{"formula": "intermetallic SrMg₄In₈", "sg": "C2/m", "case": "neutral Mg self-interstitial, 26-atom cell", "xc": "DFT (r2SCAN)", "density of electronic states g(E) within roughly 0.4 eV on either side of the Fermi level [states/eV per atom]": 0.405}
{"formula": "palladium phosphide (Pd₂P)", "sg": "Fm-3m", "xc": "optB88-vdW", "density of electronic states g(E) within roughly 0.4 eV on either side of the Fermi level [states/eV per atom]": 0.696}
{"formula": "yttrium gold gallium oxide (Y₄AuGaO)", "sg": "P2₁/m", "case": "neutral antisite Au on the Ga sublattice, 28-atom cell", "xc": "DFT (r2SCAN)", "density of electronic states g(E) within roughly 0.4 eV on either side of the Fermi level [states/eV per atom]": 0.492}
{"formula": "FeCo5Ge3", "sg": "P63/mcm", "xc": "DFT (r2SCAN)", "density of electronic states g(E) within roughly 0.4 eV on either side of the Fermi level [states/eV per atom]": 0.758, "spin polarization near the Fermi level [%]": -54.32, "maximum local spin moment [μB]": 2.867}
{"formula": "intermetallic Sc₃Rh₂In₃", "sg": "P-62m", "xc": "HISS", "density of electronic states g(E) within roughly 0.4 eV on either side of the Fermi level [states/eV per atom]": 0.438}
{"formula": "intermetallic SrPt₃", "sg": "R-3m", "case": "neutral missing Sr atom (20-fold site), 36-atom cell", "xc": "DFT-PBEsol", "density of electronic states g(E) within roughly 0.4 eV on either side of the Fermi level [states/eV per atom]": 0.603}
{"formula": "Ga₂Al₂N₃As", "sg": "P1", "case": "neutral missing Al atom (site 2 of 4), 32-atom cell", "xc": "r2SCAN+SOC", "density of electronic states g(E) within roughly 0.4 eV on either side of the Fermi level [states/eV per atom]": 0.049}
{"formula": "calcium cobalt copper germanide (CaCoCuGe₂)", "sg": "I-4m2", "case": "neutral antisite Ge on the Cu sublattice, 25-atom cell", "xc": "DFT-PBEsol", "density of electronic states g(E) within roughly 0.4 eV on either side of the Fermi level [states/eV per atom]": 0.665, "spin polarization near the Fermi level [%]": -7.88, "maximum local spin moment [μB]": 0.458}